Ta5N3 (Cm); r2SCAN; D_calc 15.12 g/cc; energy above the lowest-energy combination of other phases 52 meV/atom; cohesive energy of the solid 7.83 eV atom⁻¹; electronic density of states at the Fermi level N(E_F) 0.27 per eV per atom
Ge1 Nb1 Te4 Ti1 (Cm, #8); r²SCAN+rVV10; D_calc 6.68 g/cc; energy above the lowest-energy combination of other phases 246 meV/atom; cohesive energy of the solid 4.07 eV atom⁻¹; electronic density of states at the Fermi level N(E_F) 0.24 per eV per atom
Be2AlGe2N5 (C2221); r2SCAN; D_calc 4.57 g/cc; energy above the lowest-energy combination of other phases 20 meV/atom; cohesive energy of the solid 5.21 eV atom⁻¹
In2 Ti5 W3 (P4/nmm, #129); r2SCAN; D_calc 9.84 g/cc; energy above the lowest-energy combination of other phases 29 meV/atom; cohesive energy of the solid 5.37 eV atom⁻¹; electronic density of states at the Fermi level N(E_F) 0.60 per eV per atom
Cu3Ga (I4/mmm), no spin; r2SCAN; D_calc 8.91 g/cc; cohesive energy of the solid 3.73 eV atom⁻¹; electronic density of states at the Fermi level N(E_F) 0.278 per eV per atom
Te3S5 (P-1); r²SCAN+rVV10; D_calc 3.76 g/cc; cohesive energy of the solid 2.79 eV atom⁻¹
Au1 O2 Ru1 (C2/m, #12); r2SCAN; D_calc 11.08 g/cc; energy above the lowest-energy combination of other phases 48 meV/atom; cohesive energy of the solid 4.70 eV atom⁻¹; electronic density of states at the Fermi level N(E_F) 0.36 per eV per atom
Ag3 Mg3 Sc4 (P4mm, #99); r2SCAN; D_calc 4.56 g/cc; energy above the lowest-energy combination of other phases 9 meV/atom; cohesive energy of the solid 3.15 eV atom⁻¹; electronic density of states at the Fermi level N(E_F) 0.66 per eV per atom
Y3AlN4 (Pmn21); r2SCAN; D_calc 5.29 g/cc; energy above the lowest-energy combination of other phases 80 meV/atom; cohesive energy of the solid 6.19 eV atom⁻¹
Ca2 In2 N4 Sr1 (P21/m, #11); HSE06; D_calc 4.94 g/cc
Cu2 Sn1 Ta1 Te5 (C2221, #20); r²SCAN+rVV10; D_calc 6.67 g/cc; energy above the lowest-energy combination of other phases 89 meV/atom; cohesive energy of the solid 3.82 eV atom⁻¹; electronic density of states at the Fermi level N(E_F) 0.32 per eV per atom
La2 Mg1 O4 (Pnma, #62); r2SCAN; D_calc 5.18 g/cc; cohesive energy of the solid 6.28 eV atom⁻¹
O5 Pt3 Rh1 (P42/mmc, #131); r2SCAN; D_calc 12.21 g/cc; energy above the lowest-energy combination of other phases 274 meV/atom; cohesive energy of the solid 4.46 eV atom⁻¹; electronic density of states at the Fermi level N(E_F) 0.58 per eV per atom
Pd2Se3 (P63/mmc), no spin; r²SCAN+rVV10; D_calc 7.92 g/cc; cohesive energy of the solid 3.69 eV atom⁻¹; electronic density of states at the Fermi level N(E_F) 0.544 per eV per atom
O6 Rh1 W1 Y1 (P-31c, #163); r2SCAN; D_calc 7.51 g/cc; energy above the lowest-energy combination of other phases 202 meV/atom; cohesive energy of the solid 6.07 eV atom⁻¹
As3 Co1 Mo2 (R-3m, #166); r²SCAN+rVV10; D_calc 8.60 g/cc; energy above the lowest-energy combination of other phases 166 meV/atom; cohesive energy of the solid 4.50 eV atom⁻¹; electronic density of states at the Fermi level N(E_F) 0.53 per eV per atom
Pb1 Sb2 Te4 (C2/m, #12), spin polarisation off; r2SCAN; D_calc 6.18 g/cc; cohesive energy of the solid 2.64 eV atom⁻¹
La2 Nb6 O36 Te3 W3 (P-3m1, #164); r2SCAN; D_calc 5.59 g/cc; cohesive energy of the solid 5.93 eV atom⁻¹
Mn5 Ni1 Si6 (P21/m, #11); r2SCAN; D_calc 5.43 g/cc; energy above the lowest-energy combination of other phases 116 meV/atom; cohesive energy of the solid 4.31 eV atom⁻¹; electronic density of states at the Fermi level N(E_F) 0.41 per eV per atom
Sb2O5 (C2/c), no spin; r²SCAN+rVV10; D_calc 6.73 g/cc; cohesive energy of the solid 4.33 eV atom⁻¹; vs lab value: Sb2O5 (C2/c): density 6.7 g/cm³, cohesive energy 4.2 eV per atom
Fe4 Mn1 O8 Ra1 (P31c, #159); r²SCAN+U; D_calc 5.87 g/cc; energy above the lowest-energy combination of other phases 51 meV/atom
Cr2 N2 Ti1 Zn1 (P63/mmc, #194); r2SCAN; D_calc 6.15 g/cc; energy above the lowest-energy combination of other phases 62 meV/atom; cohesive energy of the solid 4.69 eV atom⁻¹; electronic density of states at the Fermi level N(E_F) 0.28 per eV per atom
MgTaO3 (P-1), no spin; r2SCAN; D_calc 7.55 g/cc; cohesive energy of the solid 6.52 eV atom⁻¹
Cu2 O4 Ti1 (P-1, #2); r2SCAN; D_calc 5.26 g/cc; energy above the lowest-energy combination of other phases 93 meV/atom; cohesive energy of the solid 5.18 eV atom⁻¹